DFT results

Formula  Space group  Case  Theory  Remark  Result
triclinic Hf<sub>2</sub>Zr<sub>2</sub>S<sub>5</sub>Te<sub>3</sub>  P1  neutral antisite Te on the S sublattice (site 4 of 5), 24 atoms per supercell  rev-vdW-DF2  -  density of states within about 0.4 eV of the Fermi level 0.194 states/eV per atom
rhombohedral Cd<sub>4</sub>HgS<sub>2</sub>Se<sub>3</sub>  R3m  -  GGA-PBEsol  -  shear modulus (Hill average) 15.63 GPa; Young's modulus (Hill average) 42.87 GPa; elastic constant C11 81.32 GPa; elastic constant C12 44.86 GPa; elastic constant C13 39.86 GPa; elastic constant C33 86.91 GPa
tetragonal ScAgAs<sub>2</sub>  P4/nmm  -  LDA  doubtful: it includes the strain energy of another functional's geometry  energy of formation -0.66 eV per atom
(010)-oriented orthorhombic Y<sub>2</sub>S<sub>2</sub>Se surface  Immm  10.7-Å-thick slab  r²SCAN  -  electron affinity 3.58 eV
orthorhombic copper selenophosphate (Cu<sub>3</sub>PSe<sub>4</sub>)  Pmn2<sub>1</sub>  Fe at the Cu position (site 2 of 2), 1 in every 12 substituted  MACE-MPA-0 (machine-learned potential)  -  substitution energy 0.52 eV
tetragonal AgHg<sub>2</sub>GaSe<sub>4</sub>  I-42m  Tl at the Hg position, 1 in every 8 substituted  N12  -  substitution energy 0.32 eV
Sc2Pt10SbAs  I4/mmm  -  MACE-MPA-0 (machine-learned potential)  -  volume 17.2 Å³ per atom
(110)-oriented Heusler YCu<sub>2</sub>In surface  -  4.6-Å-thick slab  HISS  -  theoretical band gap 0.00 eV
(010)-oriented orthorhombic Sc<sub>4</sub>ZrN<sub>5</sub> surface  Immm  6.7-Å-thick slab  GGA-PBEsol  -  surface energy 1.49 J/m²
NiTi2O5  Cmcm  neutral O vacancy (next to 1 Ni and 2 Ti), 48-atom cell, from the pure elements  GGA-PBEsol  -  defect formation energy 3.86 eV
(001)-oriented monoclinic CdGa<sub>2</sub>SnO<sub>6</sub> surface  C2/c  5.5-Å-thick slab  HSE  -  theoretical smallest direct gap 3.016 eV
tetragonal NaAlSe<sub>2</sub>  I4/mcm  -  mTASK  -  theoretical smallest direct gap 5.311 eV
trigonal Mg<sub>2</sub>HfPt<sub>3</sub>  P-3m1  -  r²SCAN  -  volume 16.6 Å³ per atom
orthorhombic CsKMg<sub>2</sub>SbAs  Imm2  -  BEEF-vdW  -  mean electron mass 0.14 electron masses
tetragonal NbRhAl<sub>2</sub>  P4/mmm  -  OFR2  -  density of states within about 0.2 eV of the Fermi level 0.384 states/eV per atom; mean Fermi velocity 4.824 10⁵ m/s
(100)-oriented tetragonal MgHoSn surface  I4/mmm  4.4-Å-thick slab  PET-OMat-S (machine-learned potential)  -  surface energy 1.00 J/m²